Computed values

Task: estimate the HSE06 ΔSCF on r2SCAN+rVV10 geometries result for a C atom (bonded to 3 H and C) of intact adsorbed AlMe2(OiPr) on surface-fluorinated (-111)-oriented monoclinic HfO2 (fluorine areal density 18.3 nm⁻²) (coverage 0.76 per nm²) (remark: not checked against measurements; the surface is metastable, as it has a lower form; a bond of the surface opens).
Answer: C 1s core-level shift with respect to C bound to 3 H and one C in gas-phase dimethylaluminum isopropoxide (DMAI) 1.69 eV

Task: estimate the PBEsol ΔSCF on r2SCAN+rVV10 geometries result for a C atom (in C9H24HfN3; bonded to 3 H and C; one of 3 alike) of the adsorbed product of the step O-H* + Hf(NEtMe)4 → O-Hf(NEtMe)3* + HNEtMe on chlorinated α-Al2O3(0001), with 5.1 terminal Cl and 5.1 bridging OH per nm² (coverage 0.73 per nm²) (remark: not checked against measurements; the product may have lower forms).
Answer: shift in C 1s binding energy from that of C bonded to 3 H and another C in tetrakis(ethylmethylamino)hafnium vapour 1.02 eV

Q: What does PBEsol ΔSCF on r2SCAN+rVV10 geometries give for a C atom (in C16H41N4Nb; bonded to 3 H and C; one of 9 alike) of reacted Nb(NtBu)(NEt2)3 (turned into C16H41N4Nb (with H2 from the slab, on O)) on α-cristobalite SiO2(101) with 4.9 single silanols per nm² (coverage 0.61 per nm²) (remark: not checked against measurements; other products may be lower)?
A: The core-level C 1s binding-energy shift (relative to C bonded to 3 H and C in gaseous Nb(NtBu)(NEt2)3, a mean over 9 such atoms) is 0.65 eV.

Task: estimate the r2SCAN ΔSCF on r2SCAN+rVV10 geometries result for a C atom (in C6H18N3Zr; bonded to 2 H, N and C; one of 2 alike) of the adsorbed product of the step N-Zr(NEtMe)3* + NH3 → N-Zr(NH2)(NEtMe)2* + HNEtMe (earlier: Zr(NEtMe)4 binds at N-H and loses NEtMe as HNEtMe) on β-Si3N4(0001) slab terminated by 6.0 NH2 and 6.0 NH per square nanometer of surface (coverage 0.67 per nm²) (remark: not checked against measurements; the product may have lower forms).
Answer: core-level C 1s binding-energy shift relative to C bonded to 2 H, N and C in gaseous Zr(NEtMe)4 -1.53 eV, initial-state part of the C 1s shift (relative to C bonded to 2 H, N and C in gaseous Zr(NEtMe)4) -0.68 eV and final-state (screening) part of the C 1s shift (relative to C bonded to 2 H, N and C in gaseous Zr(NEtMe)4) -0.85 eV

Q: What does HSE06 ΔSCF give for a C atom (bonded to 4 Si at 1.85 to 1.94 Å; 2.9 Å from the defect's centre; 0.7 Å into the 4H-SiC from the interface) at an O vacancy (charge 0; 2.2 Å into the amorphous SiO2 from the interface) in a stack of SiO2/4H-SiC(11-20) interface (remark: atoms' shifts narrowly missed their lab check; one small model of the interface)?
A: The C 1s core-level shift relative to the same atom in the defect-free structure is -0.01 eV.